With optB88-vdW on rev-vdW-DF2 geometries, we obtain for an ordered monolayer of the alcohol C18H38O (R-OH → RO* + ½ H2, R = octadecyl) on bare Co(0001) (4.76 molecules per nm², 1 per cell) (remark: not checked against measurements; uncertain by about 0.2 μB) a change in the ferromagnetic slab's spin moment on coating of 0.1 μB per molecule.

With r2SCAN+rVV10 on rev-vdW-DF2 geometries, we obtain for an ordered monolayer of the phosphonic acid C18H39O3P (R-PO(OH)2 → RPO3H* + ½ H2, R = octadecyl) on bare Ni(111) (3.21 molecules per nm², 1 per cell) (remark: not checked against measurements; uncertain by about 0.2 μB) a change in the ferromagnetic slab's spin moment on coating of 0.1 μB per molecule.